Relaxed structures from a DFT study of cyclo[CCH(O)CH2CH2CCHCH2CH2] adsorbed on Ir(100)

They can include metastable forms and reference structures, such as a clean host or a free molecule. Learned potentials proposed many of the starting structures, and made any amorphous part.

A slab (C8H10Ir80O), relaxed in rev-vdW-DF2 with the first 48 atoms held:
99
Lattice="10.9144 0 0 0 10.9144 0 0 0 25" pbc="T T F"
Ir 0 0 6
Ir 2.729 0 6
Ir 5.457 0 6
Ir 8.186 0 6
Ir 0 2.729 6
Ir 2.729 2.729 6
Ir 5.457 2.729 6
Ir 8.186 2.729 6
Ir 0 5.457 6
Ir 2.729 5.457 6
Ir 5.457 5.457 6
Ir 8.186 5.457 6
Ir 0 8.186 6
Ir 2.729 8.186 6
Ir 5.457 8.186 6
Ir 8.186 8.186 6
Ir 1.364 1.364 7.929
Ir 4.093 1.364 7.929
Ir 6.822 1.364 7.929
Ir 9.55 1.364 7.929
Ir 1.364 4.093 7.929
Ir 4.093 4.093 7.929
Ir 6.822 4.093 7.929
Ir 9.55 4.093 7.929
Ir 1.364 6.822 7.929
Ir 4.093 6.822 7.929
Ir 6.822 6.822 7.929
Ir 9.55 6.822 7.929
Ir 1.364 9.55 7.929
Ir 4.093 9.55 7.929
Ir 6.822 9.55 7.929
Ir 9.55 9.55 7.929
Ir 0 0 9.859
Ir 2.729 0 9.859
Ir 5.457 0 9.859
Ir 8.186 0 9.859
Ir 0 2.729 9.859
Ir 2.729 2.729 9.859
Ir 5.457 2.729 9.859
Ir 8.186 2.729 9.859
Ir 0 5.457 9.859
Ir 2.729 5.457 9.859
Ir 5.457 5.457 9.859
Ir 8.186 5.457 9.859
Ir 0 8.186 9.859
Ir 2.729 8.186 9.859
Ir 5.457 8.186 9.859
Ir 8.186 8.186 9.859
Ir 1.353 1.354 11.829
Ir 4.1 1.36 11.803
Ir 6.838 1.353 11.834
Ir 9.552 1.374 11.824
Ir 1.363 4.09 11.812
Ir 4.096 4.09 11.802
Ir 6.826 4.093 11.807
Ir 9.56 4.097 11.827
Ir 1.375 6.814 11.806
Ir 4.094 6.831 11.821
Ir 6.812 6.826 11.821
Ir 9.549 6.806 11.821
Ir 4.087 9.543 11.823
Ir 1.356 9.555 11.829
Ir 6.823 9.562 11.834
Ir 9.544 9.559 11.805
Ir 2.747 0.005 13.635
Ir 5.435 0 13.64
Ir 0.007 2.744 13.644
Ir 2.737 2.718 13.632
Ir 5.457 2.731 13.634
Ir 8.19 2.739 13.635
Ir 2.776 5.416 13.619
Ir 8.172 5.436 13.638
Ir 5.465 5.453 13.631
Ir 0.067 0.008 13.693
Ir 8.126 0.005 13.717
Ir 0.072 5.48 13.714
Ir 2.671 8.14 13.729
Ir 5.435 8.182 13.653
Ir 8.176 8.188 13.665
Ir 10.856 8.178 13.729
O 9.604 10.714 15.243
C 1.278 7.841 15.276
C 9.43 8.243 15.299
C 0.842 6.429 15.582
H 8.725 6.246 15.703
H 1.696 5.783 15.884
H 1.877 9.76 15.973
C 9.62 9.533 16.074
C 9.334 7.029 16.223
C 1.306 8.906 16.376
C 10.656 6.345 16.639
H 8.753 9.668 16.753
H 10.445 5.289 16.865
C 10.883 9.462 16.962
H 8.749 7.301 17.123
H 1.9 8.515 17.225
H 0.163 10.478 17.343
H 0.129 6.792 17.574
H 10.592 8.86 17.837

A slab (C8H10Ir80O), relaxed in rev-vdW-DF2 with the first 48 atoms held:
99
Lattice="10.9144 0 0 0 10.9144 0 0 0 25" pbc="T T F"
Ir 0 0 6
Ir 2.729 0 6
Ir 5.457 0 6
Ir 8.186 0 6
Ir 0 2.729 6
Ir 2.729 2.729 6
Ir 5.457 2.729 6
Ir 8.186 2.729 6
Ir 0 5.457 6
Ir 2.729 5.457 6
Ir 5.457 5.457 6
Ir 8.186 5.457 6
Ir 0 8.186 6
Ir 2.729 8.186 6
Ir 5.457 8.186 6
Ir 8.186 8.186 6
Ir 1.364 1.364 7.929
Ir 4.093 1.364 7.929
Ir 6.822 1.364 7.929
Ir 9.55 1.364 7.929
Ir 1.364 4.093 7.929
Ir 4.093 4.093 7.929
Ir 6.822 4.093 7.929
Ir 9.55 4.093 7.929
Ir 1.364 6.822 7.929
Ir 4.093 6.822 7.929
Ir 6.822 6.822 7.929
Ir 9.55 6.822 7.929
Ir 1.364 9.55 7.929
Ir 4.093 9.55 7.929
Ir 6.822 9.55 7.929
Ir 9.55 9.55 7.929
Ir 0 0 9.859
Ir 2.729 0 9.859
Ir 5.457 0 9.859
Ir 8.186 0 9.859
Ir 0 2.729 9.859
Ir 2.729 2.729 9.859
Ir 5.457 2.729 9.859
Ir 8.186 2.729 9.859
Ir 0 5.457 9.859
Ir 2.729 5.457 9.859
Ir 5.457 5.457 9.859
Ir 8.186 5.457 9.859
Ir 0 8.186 9.859
Ir 2.729 8.186 9.859
Ir 5.457 8.186 9.859
Ir 8.186 8.186 9.859
Ir 4.09 1.358 11.829
Ir 6.819 1.374 11.816
Ir 9.566 1.38 11.81
Ir 1.366 4.084 11.819
Ir 4.102 4.09 11.817
Ir 6.825 4.082 11.828
Ir 9.561 4.101 11.824
Ir 1.371 6.827 11.797
Ir 4.089 6.815 11.801
Ir 6.811 6.816 11.794
Ir 9.555 6.825 11.799
Ir 4.077 9.546 11.818
Ir 6.804 9.545 11.805
Ir 1.353 9.563 11.845
Ir 9.555 9.552 11.816
Ir 1.352 1.358 11.855
Ir 2.758 2.742 13.644
Ir 0.011 5.487 13.622
Ir 2.734 5.46 13.633
Ir 5.454 5.467 13.639
Ir 8.185 5.488 13.621
Ir 2.725 8.161 13.635
Ir 5.455 8.153 13.628
Ir 8.178 8.168 13.613
Ir 10.907 8.172 13.638
Ir 8.195 0.04 13.686
Ir 0.116 2.744 13.686
Ir 5.466 2.713 13.74
Ir 8.089 2.765 13.734
Ir 2.713 10.899 13.678
Ir 5.452 10.872 13.736
Ir 10.844 10.899 13.782
H 4.062 10.797 14.871
C 6.824 0.486 15.201
C 6.8 1.951 15.246
O 9.647 2.764 15.17
C 9.424 0.301 15.375
H 8.96 9.189 16.014
C 9.553 1.67 16.086
H 6.705 9.54 16.274
C 8.787 10.224 16.352
C 7.221 10.505 16.383
H 7.108 3.697 16.457
H 10.521 1.619 16.624
C 7.119 2.605 16.57
C 8.501 2.132 17.127
H 6.901 0.024 17.344
H 6.333 2.35 17.305
H 9.215 10.311 17.368
H 8.963 2.986 17.644
H 8.376 1.347 17.883
